LaRhGe3 in I4mm was studied in PBEsol, where its magnetic moment per atom equals 0.00 μB per atom.